Compound & Space group & Functional & Remark & Longitudinal wave velocity of the polycrystalline aggregate [km/s] & Shear sound speed (polycrystalline) [km/s] & Debye temperature derived from elastic moduli [K] \\
\hline
Ca$_{2}$PdCuN$_{2}$ & Pmmm, orthorhombic & GGA-PBEsol & doubtful: it relaxed to a cell whose proportions differ from the given one's by over 8% & 5.893 & 3.205 & 426.7 \\